DFT results

tetragonal SrNi2Si2N (I4/mmm, #139), (100) face, 9.5 Å film by PBEsol → surface formation energy 1.59 J m-2
orthorhombic Sc3Hf4Zr4 (Immm, #71), (110) face, 7.7 Å film by PET-OMat-S (machine-learned potential) → surface formation energy 1.38 J m-2
monoclinic Sr5N2S2 (C2/m, #12), (100) face, 11.3 Å film by r2SCAN → surface formation energy 0.45 J m-2
PtNi2 (I41/amd), (001) surface, 22.0 Å film by PBEsol → surface formation energy 2.25 J m-2